Calculated properties

| crystal | space group | method | B0 [GPa] |
|---|---|---|---|
| La2Cu2O5 | Pm | r2SCAN+U | 104 |
| Ca3Be2As2S2 | R-3m | r2SCAN+rVV10 | 70 |
| Zr4GaPbC2 | P-6m2 | r²SCAN | 133 |
| TmTaC2 | Pnma | r²SCAN | 196 |
| Ti4AlSb2 | I4/mcm | r²SCAN | 86 |
| WMo2Ni3Pd3 | Pbcm | r²SCAN | 251 |
| Co2IrPd6Pt | P4/mmm | r²SCAN | 203 |
| Sc4AsTe4 | I4/m | r²SCAN | 52 |
| CaPbV2O8 | Cc | r2SCAN+U | 97 |
| KBa2BiI2 | R-3m | r2SCAN+rVV10 | 18 |
| ZnAl2As2Te | Cmc21 | r²SCAN | 65 |
| MgIn2SnAs4 | I-42m | r2SCAN+rVV10 | 58 |
| BaZnO2 | P3121 | r²SCAN | 93 |
| WPt | P4/mmm | GGA-PBEsol | 325 |
| Sc3Ti3C4 | C2/m | r²SCAN | 123 |
| Mg4MnTaN6 | Fdd2 | r²SCAN | 188 |